DFT results

crystal	symmetry	system	theory	remark	isotropic ¹⁷⁷Hf hyperfine coupling a [MHz]	axial ¹⁷⁷Hf hyperfine coupling b (A∥ = a + 2b) [MHz]
HfSiO4	I41/amd	Al on Si's site next to N on O's site, charge +3, spin 1/2, about C1 symmetry, nucleus: Hf with 8 O at 2.00 to 2.41 Å, 3.29 Å from the atom with the most spin	r2SCAN on HSE06 geometries	the isotropic part lacks core polarization	22.7	3.06
baddeleyite-type HfO2	-	indium–niobium complex (In_Hf–Nb_Hf), charge -1, spin 1/2, about C1 symmetry, nucleus: Hf with 7 O at 2.05 to 2.25 Å, 3.3 Å from the atom with the most spin	HSE06	hardly checked against measurements for such a metal; the isotropic part lacks core polarization	9.36	0.25
Hf1 O4 Zr1	Pc	gold at the hafnium position (Au_Hf), polar orthorhombic phase, Hf and Zr in alternate (001) planes, charge 0, spin 1/2, about C1 symmetry, nucleus: Hf with 7 O at 2.05 to 2.25 Å, 4.56 Å from the atom with the most spin	DD-PBE0 on HSE06 geometries	hardly checked against measurements for such a metal; the isotropic part lacks core polarization	-2.12	0.41